Calculations on the product complex of the gas-phase ligand exchange Al(CH3)2Cl + Al(N(CH3)2)3 → Al(N(CH3)2)(CH3)2 + Al(N(CH3)2)2Cl (multiplicity: singlet) with ωB97M-V//ωB97X-D3(BJ) (remark: not checked against measurements) yield an enthalpy at 298 K relative to the separated reactants of -247.7 kJ/mol.

With r2SCAN+rVV10 on r2SCAN geometries, we obtain for La_i in amorphous CaMgSi<sub>2</sub>O<sub>6</sub> (most stable site in each amorphous cell, cell-averaged) (remark: not checked against measurements; a learned potential made the glass) a transition level above valence band (+3/+1) of 3.12 eV.

Calculations on the ligand transfer F* + NbCl5 → Cl* + NbFCl4, which hands Cl to a top Zn atom (originally bonded to 5 F) on ZnF<sub>2</sub>(110) facet (1.65 nm² supercell) with r2SCAN+rVV10 (remark: the saddle may be that of another motion) yield a zero-point correction to the activation barrier (from the adsorbed state) of -0.01 eV and a zero-point correction to the transition-state energy (relative to the separated reactants) of 0.02 eV.

Calculations on the (Ta<sub>Hf</sub>–Vac<sub>O</sub>) defect complex in ordered Hf<sub>0.5</sub>Zr<sub>0.5</sub>O<sub>2</sub> in Pc (ferroelectric orthorhombic phase with alternating (001) planes of Hf and Zr, q = +3, at the O site neighboring 2 Hf at 2.13–2.25 Å and 2 Zr at 2.13–2.26 Å) with r2SCAN (remark: such values missed their lab check) yield an initial-state O 1s binding-energy shift from the perfect crystal (one atom 3.1 Å from the defect's centre, the higher in value of 2 sorts there) of 1.03 eV, an initial-state O 1s binding-energy shift from the perfect crystal (one atom 3.4 Å from the defect's centre) of 0.43 eV, an initial-state O 1s binding-energy shift from the perfect crystal (one atom 3.5 Å from the defect's centre) of 0.57 eV, an initial-state O 1s binding-energy shift from the perfect crystal (one atom 4.1 Å from the defect's centre) of 0.64 eV, an initial-state O 1s binding-energy shift from the perfect crystal (one atom 4.2 Å from the defect's centre) of 0.37 eV and an initial-state O 1s binding-energy shift from the perfect crystal (one atom 5.0 Å from the defect's centre) of 0.67 eV.

With HSE06 ΔSCF on r2SCAN geometries, we obtain for an O atom (of a hydroxyl; neighbours Ga at 1.93 Å (which has 5 O), Ga at 1.94 Å (4 O); H at 0.970 Å; 0.97 Å from the defect) at interstitial H (charge +1; as a hydroxyl; nearest metals Ga at 2.5 Å, Ga at 2.5 Å, Zn at 2.9 Å, In at 3.0 Å and In at 3.9 Å) in amorphous In-Ga-Zn oxide (In:Ga:Zn = 1:2:1) (remark: a learned potential made the glass; without the cell's charged background, about 0.2 eV higher per unit of positive charge) a core-level O 1s binding-energy shift (relative to its element's mean in the defect-free film) of 2.16 eV.

Calculations on gaseous InMe2(SiH3) (name: dimethyl(silyl)indium) with binary-encounter-Bethe (BEB) theory on G0W0 levels//ωB97X-D3(BJ) (remark: not checked against measurements) yield an electron-impact ionization rate coefficient (Maxwellian electrons, kT = 2 eV) of 5.8e-16 m³/s, an electron-impact ionization rate coefficient (Maxwellian electrons, kT = 3 eV) of 4.3e-15 m³/s, an electron-impact ionization rate coefficient (Maxwellian electrons, kT = 5 eV) of 2.6e-14 m³/s and an electron-impact ionization rate coefficient (Maxwellian electrons, kT = 10 eV) of 1.2e-13 m³/s.

Calculations on Al(N(CH3)2)2(CH3O) adsorbed on Al-terminated D023-ZrAl3(110) with r2SCAN+rVV10//rev-vdW-DF2 (remark: the same calculation in rev-vdW-DF2 missed its lab check) yield an adsorption energy (negative if bound) of -3.66 eV and a formation energy (against Al(s), CH4(g), NH3(g), H2O(g) and H2(g)) of 0.69 eV.

With r2SCAN+rVV10, we obtain for the band of the C-H stretch of CH bonded to two C and Rh (the lower in wavenumber of 2 such; one mode per cell) at the reacting site before the step C5H5* + H* → CpH (earlier: CpH dissociates at a bond to H) on pristine Rh(111) (1.0 nm² surface cell) a mean length of the stretching bonds of 1.089 Å and a Cartesian force constant between the bond's two atoms (along the bond) of 31.5 eV/Å².

Calculations on a Cl atom (bonded to 2 Zn of the surface) of reacted AlCl3 (split into AlCl2 (on F and O) and Cl (on Zn)) on wurtzite ZnO(10-10) fluorinated to 11.9 F/nm² (coverage = 0.75/nm2) with r2SCAN+rVV10 (remark: the surface is metastable, as it has a lower form; other products may be lower) yield a shortest bond length Cl-Zn (to the surface) of 2.27 Å, a longest bond length Cl-Zn (to the surface) of 2.29 Å and a height above the adsorbate-free surface's top heavy atom of -0.1 Å.

With r2SCAN, we obtain for Ir on Ag's site in Ag in Fm-3m (remark: not checked against measurements) a solution energy (against bulk Ir) of 1.31 eV.

With PBEsol, we obtain for the band of the C-C stretch of CH3 bonded to C (mixed with the N-C stretch of CH2 bonded to C and N; the lower in wavenumber of 2 such; one mode per cell) at the reacting site before the step (O)2Hf(NEtMe)2* + H2O → (O)2Hf(NEtMe)(OH)* + HNEtMe (earlier: Hf(NEtMe)4 binds at O-H and loses NEtMe as HNEtMe, then the grafted group loses NEtMe as HNEtMe to another O-H) on amorphous SiO<sub>2</sub> surface carrying 4.1 × 10¹⁴ OH/cm² (1.5 nm² surface cell) (remark: one small patch, and a learned potential made the glass) a mean length of the stretching bonds of 1.522 Å.

With rev-vdW-DF2, we obtain for the transition state for B diffusion into Si-terminated ZrSi<sub>2</sub>(021) (axes c < a < b, 1.6 B atoms/nm², between its most stable site up to 2.58 Å deep and that 2.58 to 5.16 Å deep) (remark: the saddle leads to a state with a displaced host atom) a largest displacement of a host atom of 1.11 Å and a strain energy of the host lattice of 1.81 eV.

With PBEsol, we obtain for Ni<sub>3</sub>Al in Pm-3m (L1₂, sheared along [11-2] on (111), normal and other shear stresses relaxed) (remark: past the first instability in PBEsol) a strain energy (at 14% shear strain) of 28.5 meV/atom, a strain energy (at 17.5% shear strain) of 38.9 meV/atom, a strain energy (at 21% shear strain) of 49.3 meV/atom and a strain energy (at 24.5% shear strain) of 59.2 meV/atom.

Calculations on a Zn atom (bonded to 4 O and 1 H; to 4 O without the defect; 1.75 Å from the defect) at an O vacancy with one H 4.2 Å away (charge -1; as H on metal; the missing O was bonded to 1 Ga and 3 Zn; the metals nearest to the vacant site are Zn at 1.4 Å, Zn at 1.4 Å, Zn at 1.6 Å, Zn at 3.4 Å and Zn at 3.4 Å) in amorphous multicomponent oxide with In, Ga and Zn cations in a mole ratio of 1:3:6 with LAK on r2SCAN geometries (remark: such values missed their lab check; a learned potential made the glass; metals trap two of the electrons, and in HSE06 such forms are almost never as stable as charge +1) yield a quadrupole coupling C_Q of ⁶⁷Zn of 9.0 MHz.

With G0W0@ωB97X-D3(BJ)//ωB97X-D3(BJ), we obtain for gaseous GaH(AsH3) (name: (arsine)hydridogallium) a binding energy of occupied level 1 (counted from the highest, with levels of like energy grouped) of 7.8 eV.

Calculations on wurtzite ZnO with yttrium substituted on 12.5% of cation sites and a compensating cation-vacancy concentration of 6.25% of cation sites (0 GPa, one Zn<sub>39</sub>Y<sub>6</sub>O<sub>48</sub> quasirandom supercell, lowest of the unconstrained ferroelectric switching paths found, 48 formula units) with PBEsol (remark: not checked against measurements) yield a switching barrier of 56.3 meV per formula unit.

With r2SCAN+rVV10//rev-vdW-DF2, we obtain for the reaction Ti(CH3CH(CH3)O)2* → Ti(CH3CH(CH3)O)* + CH3CH(CH3)O* on Si/Ti-terminated C54-TiSi2(131) (axes a < b < c) (remark: the same calculation in rev-vdW-DF2 missed its lab check) an activation barrier from the adsorbed reactant of 1.72 eV.

Calculations on randomly placed interstitial B atoms in Co in P63/mmc (6.2 per 100 lattice sites, begun with parallel moments) with PBEsol (remark: many defects may have changed form on relaxing; not fully relaxed) yield a mean size of an atom's magnetic moment of 1.41 μB and a largest size of an atom's magnetic moment of 1.68 μB.

Calculations on the dissociation of adsorbed SiCl<sub>3</sub>N(C(CH<sub>3</sub>)(NCH(CH<sub>3</sub>)<sub>2</sub>))(CH(CH<sub>3</sub>)<sub>2</sub>) into adsorbed iPr-amd and adsorbed SiCl<sub>3</sub> on the Ni/Si-terminated NiSi(010) surface (axes b < a < c) (iPr-amd: N,N'-diisopropylacetamidinate) with harmonic transition-state theory on r2SCAN+rVV10//rev-vdW-DF2 (remark: the same calculation in rev-vdW-DF2 missed its lab check on barriers; the path may rise further; only an estimate, as no saddle converged) yield a log10 of the backward rate constant in s⁻¹ (300 °C, per site at unit coverages) of -11.4 and a log10 of the reaction probability per collision from the gas (300 °C) of -2.3.

Calculations on an S vacancy with added 2 H near the interface of amorphous HfO2 on monolayer MoS2 (1.5 Å into the monolayer MoS2 from interface 1) with r2SCAN+rVV10 (remark: one site in one model; the passivant doesn't stay bonded at the defect; its depth differs with its charge; not checked against measurements) yield a passivation reaction energy (negative if exothermic) exchanging atoms with H2 molecules (Fermi level at mid-gap of monolayer MoS2) of -2.18 eV.

With r2SCAN+rVV10, we obtain for a freestanding corundum-type Ga<sub>2</sub>O<sub>3</sub> (α phase, R-3c) nanosheet with (11-20) faces and a thickness of 10 cation layers (indexed with a = 5.0 Å, b = 5.0 Å, c = 13.4 Å, no adsorbates) (remark: not checked against measurements) a mean bond length in cation layer 1 (counted from the surface, mean of both faces) of 1.930 Å, a mean bond length in cation layer 2 (counted from the surface, mean of both faces) of 1.967 Å, a mean bond length in cation layer 3 (counted from the surface, mean of both faces) of 1.985 Å, a mean bond length in cation layer 4 (counted from the surface, mean of both faces) of 1.983 Å and a mean bond length in cation layer 5 (counted from the surface, mean of both faces) of 1.984 Å.

Calculations on single Pb atom on freestanding 1T-ZrS<sub>2</sub> monolayer with one S vacancy in the top S layer with HSE06+rVV10 on r2SCAN+rVV10 geometries (remark: the same calculation in r2SCAN+rVV10 missed its lab check) yield a binding energy (at its deepest site, against the free atom, positive if bound) of 3.05 eV, an energy relative to the free atom (at the transition state for passing through) of 0.52 eV, an energy relative to an adatom on the pristine sheet (at its deepest site) of -0.81 eV and an energy relative to an adatom on the pristine sheet (at the transition state for passing through) of 2.76 eV.

Calculations on an O atom (neighbours Ga at 2.02 Å (which has 5 O), In at 2.11 Å (4 O), In at 2.14 Å (5 O); 2.54 Å from the defect) at an O vacancy (charge 0; the missing O was bonded to 2 In and 2 Ga; nearest metals Ga at 1.6 Å, In at 2.0 Å, In at 2.2 Å, Ga at 2.2 Å and Zn at 3.5 Å) in amorphous multicomponent oxide with In, Ga and Zn cations in a mole ratio of 2:3:1 with LAK with a full core hole on r2SCAN geometries (remark: such values missed their lab check; a learned potential made the glass) yield a shift of the onset of the O K-edge absorption (relative to the same atom without the defect) of -0.23 eV and a shift of the centroid of the O K-edge absorption (relative to the same atom without the defect) of -0.02 eV.

Calculations on an O atom (bonded to 2 Ga and 1 Zn; 2.94 Å from the defect) at interstitial H (charge -1; as H on metal; nearest metals Ga at 1.6 Å, Zn at 2.1 Å, Ga at 2.9 Å, Zn at 3.0 Å and Zn at 3.3 Å) in amorphous Ga-Zn oxide (Ga:Zn = 1:1) with r2SCAN (remark: such values missed their lab check; a learned potential made the glass; usually not the lowest form at this charge) yield a quadrupole coupling C_Q of ¹⁷O of 5.72 MHz and a field-gradient asymmetry η of 0.57.

With r2SCAN+rVV10, we obtain for a Ni monomer at a close-packed step on Cu(100) (remark: this method missed its lab check on metal adatoms) an adsorption energy at the step's foot, from the free atom (negative if bound) of -3.916 eV.

With HSE06, we obtain for the O<sub>i</sub> defect in orthorhombic Sb<sub>2</sub>S<sub>3</sub> (remark: a lower state may be missing; this method missed its lab check) a transition level above valence band (+4/0) of 0.53 eV, a transition level below conduction band (+4/0) of 1.31 eV, a transition level above valence band (0/-2) of 0.80 eV and a transition level below conduction band (0/-2) of 1.04 eV.

Calculations on the reaction Al(N(CH3)2)I* → Al(N(CH3)2)* + I* on Al/Cu-terminated θ-CuAl2(101) with rev-vdW-DF2 (remark: the surface itself rearranges) yield a Al-I distance in the transition state (breaking bond) of 3.17 Å, a magnitude of the transition state's imaginary frequency (rigid slab) of 29 cm-1, a net Bader charge on the adsorbate in the transition state of -0.48 e and a zero-point correction to the forward barrier of -0.02 eV.

With PBE0-D3(BJ)/SMD//B3LYP-D4, we obtain for the aqueous reaction SiF<sub>3</sub>-N(SiH<sub>3</sub>)<sub>2</sub> + HF<sub>2</sub>⁻ (Si–N scission, SiN_x cluster model) (no added explicit waters, c(etchant) = 1 mol dm⁻³, via an associative pathway) (remark: this method missed its lab check; with so few waters the barrier may be far off; ωB97M-V's Si-N barriers are far below those from measured etch rates) a Gibbs energy barrier at 25 °C (largest rise from the reactants or any minimum reached first) of 51.5 kJ/mol and a log10 of the Eyring rate per bond in s⁻¹ (25 °C, 1 mol/L of etchant) of 3.8.

With r2SCAN with semicore states, we obtain for an O atom (bonded to 4 In at 2.11 to 2.43 Å) in amorphous indium-gallium oxide (2:1 In:Ga) (quenched structure 7, no defects) (remark: such values missed their lab check; a learned potential made the glass) a quadrupole coupling C_Q of ¹⁷O of 2.82 MHz.

With r2SCAN+rVV10, we obtain for initially bare Ir(100), after adsorbing 0.9 N per nm² (1.18 nm² cell) a mean Bader charge before the modification (surface Ir bonded to 1 N of the added atoms) of -0.06 e, a mean Bader charge after the modification (surface Ir bonded to 1 N of the added atoms) of 0.15 e, a mean length of the intact back bonds to Ir before the modification (surface Ir bonded to 1 N of the added atoms) of 2.673 Å and a mean length of the intact back bonds to Ir after the modification (surface Ir bonded to 1 N of the added atoms) of 2.698 Å.

Calculations on an O vacancy near the interface of SiO2 on Si(110) (4.3 Å into the amorphous SiO2 from interface 1, at a site bonded to 2 Si) with HISS (remark: one site in one model; one charge is only metastable; the same calculation in HSE06 missed its lab check) yield a transition level above valence band of Si (+2/+1) of -0.08 eV, a transition level above valence band of Si (+2/0) of -1.13 eV and a transition level above valence band of Si (+1/0) of -2.18 eV.

Calculations on an O atom (bonded to 2 Ga and 1 Zn at 1.80 to 1.85 Å) in amorphous gallium-zinc oxide (1:2 Ga:Zn) (quenched structure 7, no defects) with LAK on r2SCAN geometries (remark: such values missed their lab check; a learned potential made the glass) yield a quadrupole coupling C_Q of ¹⁷O of 4.68 MHz.